Computed values

compound	space group	case	measured	functional	remark	calculated energy gap [eV]
HAlSO5	C2/c	-	-	DSH	-	10.80
Hf6Co4Cu5Au	Amm2	under 12 GPa	-	r2SCAN	-	0.00
Pt6CuSb	I4/mmm	-	-	PBEsol	-	0.00
ScB2N3	P6_3/m	-	-	HSE06	-	2.36
Cr3Te2Se2	C2/m	-	-	HSE06	doubtful	0.45
Ir4Ru5	I4/mmm	-	-	r2SCAN	-	0.00
W9Nb2	C2/m	-	-	BEEF-vdW	-	0.00
Pt2Al3	P-3m1	-	-	HSE12s	-	0.00
HfRh2Al5	Cm	-	-	HSE06	-	0.00
2H-WS2	-	shear strain of +1.2% between the [1-100] and [0001] directions	unstrained WS2 (2H, P63/mmc): band gap = 1.35 eV (single crystal, 300 K, indirect, optical absorption)	HSE06+D3	-	1.68
SnGe5Se12	C2	+1% uniaxial strain along [100]	-	PBEsol	-	1.45
La6GeBi2	Amm2	-	-	mBEEF	-	0.00
Rb4K8SbAsBi2	Imm2	at 1 GPa	-	vdW-DF-C09	doubtful: the gap is so narrow that the bands may be crossed or inverted	0.07
MgMnRu2	R-3m	-1.5% biaxial strain in the (0001) plane	-	r2SCAN	-	0.00
Ba2La2O5	P2_1/c	(001) in-plane biaxial strain of -0.75%	-	PBEsol	-	3.84
RbLuO2	R-3m	-	-	PBEsol0	-	5.68